Calculations on Li2SrTiSe4 (No. 121) with hybrid DFT (HSE06) yield a computed least direct gap of 2.32 eV.
With DFT (PBEsol), we obtain for Mg2CuAl3 (P63/mmc) a shear modulus of 39 GPa and a Young's modulus of 101 GPa.
With DFT (r2SCAN), we obtain for Ac2O2(O2) (C2/m) a density of 8.32 g/cm³, an energy above competing phases of -83 meV/atom and a cohesive energy of 6.16 eV/atom.
Calculations on HfNb14O33 (No. 115) with DFT (r2SCAN) yield a width of the clear window above the lowest plasmon of 1.60 eV, a width of the hyperbolic range of photon energy of 1.26 eV, a chroma C* of 12, a lightness L* of 37, a redness a* of 5 and a yellowness b* of -10.